Simulation summary

r2SCAN run on orthorhombic NbCo5 (Cmmm) finished: L* value = 83, colour parameter a* = 1, CIELAB b* = -1, CIELAB chroma C* = 1
r2SCAN run on monoclinic ScNiAl3 (P2_1/m) finished: L* value = 77, colour parameter a* = 3, CIELAB b* = -1, CIELAB chroma C* = 3
r2SCAN run on ZrAuZnGa (Pmmm) finished: L* value = 73, colour parameter a* = 2, CIELAB b* = -1, CIELAB chroma C* = 2
r2SCAN run on tetragonal BaSr2In3 (P4/mmm) finished: L* value = 82, colour parameter a* = -2, CIELAB b* = -1, CIELAB chroma C* = 2
r2SCAN+rVV10 run on tetragonal YSnBi2 (P4/mmm) finished: L* value = 82, colour parameter a* = 2, CIELAB b* = 5, CIELAB chroma C* = 5
r2SCAN run on La2RhCu3 (Pmm2) finished: L* value = 79, colour parameter a* = 0.00, CIELAB b* = 3, CIELAB chroma C* = 3
r2SCAN run on orthorhombic W10Si3B3 (Fmm2) finished: L* value = 83, colour parameter a* = 2, CIELAB b* = 11, CIELAB chroma C* = 11
r2SCAN run on monoclinic NiSi (C2/m) finished: L* value = 75, colour parameter a* = -1, CIELAB b* = 2, CIELAB chroma C* = 3
r2SCAN run on hexagonal La3NiSn (P6_3/mmc) finished: L* value = 79, colour parameter a* = 1, CIELAB b* = 7, CIELAB chroma C* = 7
r2SCAN run on La8Cu2In (C2/m) finished: L* value = 85, colour parameter a* = -2, CIELAB b* = 4, CIELAB chroma C* = 4
r2SCAN run on MnPt2 (Cmcm) finished: L* value = 83, colour parameter a* = -1, CIELAB b* = 0.00, CIELAB chroma C* = 1
r2SCAN run on Pd2Au2Zn (C2/m) finished: L* value = 80, colour parameter a* = 1, CIELAB b* = 5, CIELAB chroma C* = 5